Pt3Ti2S5Se5 (space group Cm, monoclinic) was studied in rVV10, where its formation energy from the elements equals -0.7 eV atom⁻¹.
Sc3RuPd2 (space group P4/mmm) was studied in DFT (r2SCAN), where its cell volume per atom equals 17 A^3/atom.
In3Pd2PtY3 (space group P-62m, hexagonal) was studied in MACE-MPA-0 (machine-learned potential), where its elastic stiffness coefficient c44 equals 52.85 GPa, its Poisson's ratio (Voigt–Reuss–Hill average) equals 0.323, its aggregate compressional wave velocity V_P equals 4.031 km/s, its v_t (polycrystal) equals 2.063 km/s and its elastic-constant Debye temperature T_D equals 244.1 K.
Zn2Au2Sr (space group P4/nmm, tetragonal) was studied in DFT (r2SCAN), where its cell volume per atom equals 21 A^3/atom.
Sn6Te5 (space group C2/m, monoclinic) was studied in hybrid DFT (HSE06), where its N(E) within ~0.4 eV of E_F equals 0.345 states/eV per atom.
The (010) surface of SiGe (space group P21/m) (7.8 Å film, hydrogen-capped) was studied in DFT (PBEsol), where its ionisation energy equals 4.5 eV.
The (110) facet of NiPtCo3Fe5 (space group P4mm, tetragonal) (t_film = 7.7 Å) was studied in HSEsol, where its net magnetization equals 2.3 μ_B/atom.
Within SCAN+rVV10, a Ba atom occupying a K lattice site (BaK) in TaKO3 (space group C2/c, monoclinic) (sublattice concentration 1/8) (remark: doubtful: it includes the strain energy of another functional's geometry) is found to have a substitution energy E_sub of -1.2 eV.